Computed values

HSE06 gives BiSbTe (P4/nmm, tetragonal) (remark: doubtful: it includes the strain energy of another functional's geometry) an E_f of 0.05 eV atom⁻¹.
r²SCAN gives FeCo4Pt (F-43m, cubic) an E_f of -0.05 eV atom⁻¹.
LDA gives SnW2O8 (P-3m1, trigonal) (remark: doubtful: it includes the strain energy of another functional's geometry) an E_f of -2.25 eV atom⁻¹.
LDA predicts that Cd2PtSSe2 (P-3m1) has an E_f of -0.37 eV atom⁻¹.
GGA-PBEsol predicts that CuPt3Au3In3 (P3m1, trigonal) has an E_f of -0.19 eV atom⁻¹.
r²SCAN gives RuCo4Al5 (P4/mmm, tetragonal) an E_f of -0.57 eV atom⁻¹.
r²SCAN predicts that Zn7Sn (Fm-3m, cubic) has an E_f of 0.15 eV atom⁻¹.
GGA-PBEsol predicts that SnSi4O9 (C2, monoclinic) has an E_f of -2.56 eV atom⁻¹.